First-principles data

We ran RPBE on r2SCAN geometries on dissolved Cr in WC [P-6m2] (rich limits set by the pure elements or spontaneous vacancies, ignoring other compounds) (remark: the same calculation in r2SCAN missed its lab check) and found that its equilibrium activation energy of diffusion by W vacancies, from its most stable site (W-rich) is 9.67 eV and its equilibrium activation energy of diffusion by W vacancies, from its most stable site (C-rich) is 9.27 eV.